First-principles data

Within LDA, the (10-10) surface of SrPtAl2 (R-3m, rhombohedral) (9.9 Å film) (remark: doubtful: it includes the strain energy of another functional's geometry) is found to have a surface energy of 1.39 J/m².
Within r2SCAN, Ba2CaRuO6 (I4/m, tetragonal) (remark: not the ground state) is found to have a formation energy of -2.47 eV per atom.
SrPd2Si2 (I4/mmm, tetragonal) was studied in HSEsol, where its computed band gap equals 0.00 eV.
Within HSE12s, the (100) surface of ScNi2Al2 (P4/nmm, tetragonal) (3.8 Å film) (remark: doubtful: it includes the strain energy of another functional's geometry) is found to have a surface energy of 1.57 J/m².